Crystal & System & Functional & Remark & Result \\
\hline
a-InGaZnO (In:Ga:Zn = 3:1:1) & Zn atom (bonded to 5 O at 1.91 to 2.49 Å), defect-free, melt-quenched sample 8 & r2SCAN & such values missed their lab check; a learned potential made the glass & quadrupole coupling C_Q of ⁶⁷Zn -18.4 MHz; field-gradient asymmetry η 0.68 \\
non-crystalline Ga-Zn oxide of metal composition Ga:Zn = 1:1 & Zn atom (bonded to 4 O at 1.94 to 2.08 Å), defect-free, melt-quenched sample 3 & HSE06 on r2SCAN geometries & such values missed their lab check; a learned potential made the glass & quadrupole coupling C_Q of ⁶⁷Zn 13.4 MHz \\
non-crystalline Ga-Zn oxide of metal composition Ga:Zn = 1:5 & Zn atom (bonded to 4 O; 3.38 Å from the defect) at an O vacancy holding one H (charge +1; as H on metal; the missing O was bonded to 1 Ga and 3 Zn; nearest metals Ga at 1.7 Å, Zn at 2.0 Å, Zn at 2.3 Å, Zn at 2.4 Å and Zn at 3.4 Å) & LAK on r2SCAN geometries & such values missed their lab check; a learned potential made the glass & quadrupole coupling C_Q of ⁶⁷Zn -13.8 MHz \\
non-crystalline Ga-Zn oxide of metal composition Ga:Zn = 1:2 & Zn atom (neighbours O at 1.97, 2.02, 2.03 and 2.10 Å; nearest metal Ga at 2.86 Å; 3.79 Å from the defect) at an O vacancy (charge +2; the missing O was bonded to 1 Ga and 3 Zn; nearest metals Ga at 2.1 Å, Zn at 2.4 Å, Zn at 2.4 Å, Zn at 2.6 Å and Zn at 3.3 Å) & LAK on r2SCAN geometries & such values missed their lab check; a learned potential made the glass; includes a lasting rearrangement of the glass & quadrupole coupling C_Q of ⁶⁷Zn 18.3 MHz; field-gradient asymmetry η 0.64 \\
non-crystalline In-Zn oxide of metal composition In:Zn = 2:1 & Zn atom (bonded to 3 O and 1 H; to 4 O without the defect; 1.62 Å from the defect) at an O vacancy holding two H (charge 0; as two H on metals; the missing O was bonded to 1 In and 2 Zn; nearest metals Zn at 2.0 Å, In at 2.1 Å, Zn at 2.3 Å, In at 3.4 Å and In at 3.4 Å) & HSE06 on r2SCAN geometries & such values missed their lab check; a learned potential made the glass & quadrupole coupling C_Q of ⁶⁷Zn 25.2 MHz \\
non-crystalline Ga-Zn oxide of metal composition Ga:Zn = 2:1 & Zn atom (bonded to 4 O; 2.83 Å from the defect) at an O vacancy with one H 2.0 Å away (charge -1; as H on metal; the missing O was bonded to 2 Ga and 2 Zn; the metals nearest to the vacant site are Ga at 1.5 Å, Zn at 1.6 Å, Ga at 2.0 Å, Zn at 2.7 Å and Zn at 2.8 Å) & LAK on r2SCAN geometries & such values missed their lab check; a learned potential made the glass; metals trap two of the electrons & quadrupole coupling C_Q of ⁶⁷Zn 23.6 MHz \\
non-crystalline In-Zn oxide of metal composition In:Zn = 1:2 & Zn atom (bonded to 4 O at 1.94 to 2.01 Å) (the higher in coupling of 2 such), defect-free, melt-quenched sample 7 & HSE06 on r2SCAN geometries & such values missed their lab check; a learned potential made the glass & quadrupole coupling C_Q of ⁶⁷Zn -15.9 MHz \\
a-InGaZnO (In:Ga:Zn = 2:1:3) & Zn atom (bonded to 4 O; 3.89 Å from the defect) at an O vacancy (charge +2; the missing O was bonded to 2 In and 1 Zn; nearest metals Zn at 2.3 Å, In at 2.3 Å, In at 2.8 Å, In at 3.1 Å and In at 3.2 Å) & LAK on r2SCAN geometries & such values missed their lab check; a learned potential made the glass & quadrupole coupling C_Q of ⁶⁷Zn 9.9 MHz \\
a-InGaZnO (In:Ga:Zn = 1:1:2) & Zn atom (bonded to 4 O; 2.80 Å from the defect) at interstitial H (charge +1; as a hydroxyl; nearest metals Zn at 2.4 Å, Zn at 2.4 Å, Zn at 2.5 Å, In at 2.7 Å and Zn at 2.8 Å) & r2SCAN & such values missed their lab check; a learned potential made the glass; includes a lasting rearrangement of the glass; the sign means little, as η is near 1 & quadrupole coupling C_Q of ⁶⁷Zn -15.7 MHz; field-gradient asymmetry η 0.92 \\
non-crystalline In-Zn oxide of metal composition In:Zn = 1:1 & Zn atom (bonded to 4 O; 3.37 Å from the defect) at interstitial H (charge -1; as a hydroxyl; nearest metals Zn at 2.4 Å, Zn at 2.5 Å, Zn at 2.6 Å, Zn at 2.8 Å and In at 3.3 Å) & r2SCAN & such values missed their lab check; a learned potential made the glass; it may ionize in a larger cell; metals trap two of the electrons, and in HSE06 such forms are almost never as stable as charge +1 & quadrupole coupling C_Q of ⁶⁷Zn 19.1 MHz; field-gradient asymmetry η 0.76 \\
a-InGaZnO (In:Ga:Zn = 1:3:6) & Zn atom (bonded to 4 O; 2.53 Å from the defect) at an O vacancy holding two H (charge +2; as one H on metal and a hydroxyl; the missing O was bonded to 2 Ga and 1 Zn; nearest metals Ga at 1.8 Å, Ga at 1.9 Å, Zn at 2.6 Å, Zn at 3.2 Å and Ga at 3.4 Å) & r2SCAN & such values missed their lab check; a learned potential made the glass; the sign means little, as η is near 1 & quadrupole coupling C_Q of ⁶⁷Zn -30.0 MHz; field-gradient asymmetry η 0.93 \\
a-InGaZnO (In:Ga:Zn = 5:1:6) & Zn atom (bonded to 4 O; 3.23 Å from the defect) at interstitial H (charge -1; as H on metal; nearest metals Zn at 1.6 Å, In at 2.0 Å, Zn at 2.4 Å, Zn at 2.6 Å and Zn at 3.2 Å) & HSE06 on r2SCAN geometries & such values missed their lab check; a learned potential made the glass; usually not the lowest form at this charge; includes a lasting rearrangement of the glass & quadrupole coupling C_Q of ⁶⁷Zn 22.6 MHz \\
a-InGaZnO (In:Ga:Zn = 3:2:1) & Zn atom (bonded to 4 O; 2.55 Å from the defect) at interstitial H (charge +1; as a hydroxyl; nearest metals In at 2.5 Å, Zn at 2.5 Å, Zn at 2.8 Å, In at 2.9 Å and In at 3.0 Å) & LAK on r2SCAN geometries & such values missed their lab check; a learned potential made the glass & quadrupole coupling C_Q of ⁶⁷Zn 17.9 MHz \\
amorphous In-Zn oxide (In:Zn = 5:1) & Zn atom (neighbours O at 1.87, 1.92, 1.96 and 2.21 Å; nearest metal Zn at 2.60 Å; 2.49 Å from the defect) at an O vacancy (charge +2; the missing O was bonded to 1 In and 2 Zn; nearest metals In at 2.2 Å, Zn at 2.3 Å, Zn at 2.5 Å, In at 3.2 Å and In at 3.7 Å) & HSE06 on r2SCAN geometries & such values missed their lab check; a learned potential made the glass & quadrupole coupling C_Q of ⁶⁷Zn 35.3 MHz; field-gradient asymmetry η 0.86 \\
non-crystalline In-Zn oxide of metal composition In:Zn = 1:5 & Zn atom (bonded to 4 O at 1.95 to 2.01 Å), defect-free, melt-quenched sample 3 & HSE06 on r2SCAN geometries & such values missed their lab check; a learned potential made the glass & quadrupole coupling C_Q of ⁶⁷Zn 20.1 MHz \\
non-crystalline InGaZnO4 formed by cooling at 3 kelvin per picosecond & Zn atom (bonded to 4 O and 1 H; to 4 O without the defect; 1.84 Å from the defect) at an O vacancy with one H 3.4 Å away (charge -1; as H on metal; the missing O was bonded to 2 Ga and 2 Zn; the metals nearest to the vacant site are Zn at 1.3 Å, Zn at 1.6 Å, Ga at 2.3 Å, In at 2.8 Å and Ga at 3.2 Å) & r2SCAN & such values missed their lab check; a learned potential made the glass; it may ionize in a larger cell; metals trap two of the electrons, and in HSE06 such forms are almost never as stable as charge +1 & quadrupole coupling C_Q of ⁶⁷Zn -10.1 MHz; field-gradient asymmetry η 0.50 \\
a-InGaZnO (In:Ga:Zn = 1:4:1) & Zn atom (neighbours O at 1.96, 1.99, 2.04 and 2.04 Å; nearest metal Ga at 2.66 Å; 2.51 Å from the defect) at interstitial H (charge +1; as a hydroxyl; nearest metals Ga at 2.3 Å, Ga at 2.4 Å, Zn at 2.5 Å, Zn at 2.6 Å and Ga at 3.1 Å) & HSE06 on r2SCAN geometries & such values missed their lab check; a learned potential made the glass & quadrupole coupling C_Q of ⁶⁷Zn -10.2 MHz; field-gradient asymmetry η 0.62 \\
non-crystalline In-Zn oxide of metal composition In:Zn = 1:3 & Zn atom (bonded to 5 O; to 4 O without the defect; 2.71 Å from the defect) at interstitial H (charge -1; as a hydroxyl; nearest metals Zn at 2.2 Å, Zn at 2.4 Å, Zn at 2.5 Å, Zn at 2.5 Å and Zn at 2.6 Å) & r2SCAN & such values missed their lab check; a learned potential made the glass; it may ionize in a larger cell; metals trap two of the electrons, and in HSE06 such forms are almost never as stable as charge +1 & quadrupole coupling C_Q of ⁶⁷Zn 16.3 MHz; field-gradient asymmetry η 0.58 \\
amorphous In-Ga-Zn oxide (In:Ga:Zn = 2:3:1) & Zn atom (bonded to 5 O; 3.20 Å from the defect) at interstitial H (charge -1; as a hydroxyl; nearest metals Zn at 2.3 Å, Ga at 2.5 Å, In at 2.7 Å, In at 3.0 Å and Ga at 3.1 Å) & HSE06 on r2SCAN geometries & such values missed their lab check; a learned potential made the glass; it may ionize in a larger cell; metals trap two of the electrons, and in HSE06 such forms are almost never as stable as charge +1; includes a lasting rearrangement of the glass & quadrupole coupling C_Q of ⁶⁷Zn -9.9 MHz \\
a-InGaZnO (In:Ga:Zn = 1:3:2) & Zn atom (with a share of the trapped electrons; neighbours O at 1.94 and 1.97 Å; nearest metal Ga at 2.49 Å; 1.16 Å from the defect) at an O vacancy with one H 3.6 Å away (charge -1; as H on metal; the missing O was bonded to 1 Ga and 3 Zn; the metals nearest to the vacant site are Zn at 1.2 Å, Ga at 1.6 Å, Zn at 2.4 Å, Ga at 3.0 Å and Ga at 3.5 Å) & LAK on r2SCAN geometries & such values missed their lab check; a learned potential made the glass; metals trap two of the electrons, and in HSE06 such forms are almost never as stable as charge +1 & quadrupole coupling C_Q of ⁶⁷Zn 43.2 MHz; field-gradient asymmetry η 0.41 \\
a-InGaZnO (In:Ga:Zn = 1:2:1) & Zn atom (bonded to 4 O; to 5 O without the defect; 1.99 Å from the defect) at an O vacancy with two H 2.2 and 4.7 Å away (charge +2; as one H on metal and a hydroxyl; the missing O was bonded to 2 In, 1 Ga and 1 Zn; the metals nearest to the vacant site are Zn at 2.0 Å, Ga at 2.1 Å, In at 2.5 Å, In at 2.9 Å and Ga at 3.2 Å) & LAK on r2SCAN geometries & such values missed their lab check; a learned potential made the glass & quadrupole coupling C_Q of ⁶⁷Zn -14.6 MHz \\
a-InGaZnO (In:Ga:Zn = 2:1:2) & Zn atom (bonded to 5 O; to 4 O without the defect; 3.27 Å from the defect) at an O vacancy with one H 3.2 Å away (charge -1; as H on metal; the missing O was bonded to 1 In, 1 Ga and 2 Zn; the metals nearest to the vacant site are Ga at 1.5 Å, In at 1.9 Å, Zn at 2.2 Å, In at 3.0 Å and In at 3.6 Å) & r2SCAN & such values missed their lab check; a learned potential made the glass; metals trap two of the electrons, and in HSE06 such forms are almost never as stable as charge +1; the sign means little, as η is near 1 & quadrupole coupling C_Q of ⁶⁷Zn 18.5 MHz; field-gradient asymmetry η 0.96 \\
a-InGaZnO (In:Ga:Zn = 1:1:4) & Zn atom (neighbours O at 1.97, 2.01 and 2.01 Å; H at 1.65 Å; nearest metal Zn at 2.57 Å; 1.65 Å from the defect) at an O vacancy holding one H (charge +1; as H on metal; the missing O was bonded to 1 In and 2 Zn; nearest metals Zn at 1.7 Å, Zn at 1.7 Å, Zn at 2.8 Å, In at 3.0 Å and In at 3.3 Å) & LAK on r2SCAN geometries & such values missed their lab check; a learned potential made the glass; includes a lasting rearrangement of the glass & quadrupole coupling C_Q of ⁶⁷Zn 20.2 MHz; field-gradient asymmetry η 0.44 \\
a-InGaZnO (In:Ga:Zn = 5:1:3) & Zn atom (bonded to 4 O; 3.33 Å from the defect) at interstitial H (charge -1; as a hydroxyl; nearest metals Zn at 2.4 Å, Zn at 2.5 Å, In at 2.7 Å, In at 3.0 Å and Zn at 3.1 Å) & LAK on r2SCAN geometries & such values missed their lab check; a learned potential made the glass; it may ionize in a larger cell; metals trap two of the electrons, and in HSE06 such forms are almost never as stable as charge +1; the sign means little, as η is near 1 & quadrupole coupling C_Q of ⁶⁷Zn -22.3 MHz \\
a-InGaZnO (In:Ga:Zn = 3:1:2) & Zn atom (bonded to 3 O; to 4 O without the defect; 3.40 Å from the defect) at an O vacancy (charge +2; the missing O was bonded to 2 In, 1 Ga and 1 Zn; nearest metals In at 1.9 Å, Ga at 2.0 Å, In at 2.6 Å, In at 2.9 Å and Zn at 3.2 Å) & r2SCAN & such values missed their lab check; a learned potential made the glass; includes a lasting rearrangement of the glass & quadrupole coupling C_Q of ⁶⁷Zn 46.1 MHz; field-gradient asymmetry η 0.52 \\
amorphous Ga-Zn oxide (Ga:Zn = 5:1) & Zn atom (bonded to 4 O; 3.05 Å from the defect) at interstitial H (charge +1; as a hydroxyl; nearest metals Ga at 2.4 Å, Zn at 2.6 Å, Ga at 2.6 Å, Zn at 3.1 Å and Ga at 3.1 Å) & LAK on r2SCAN geometries & such values missed their lab check; a learned potential made the glass; includes a lasting rearrangement of the glass & quadrupole coupling C_Q of ⁶⁷Zn -15.0 MHz \\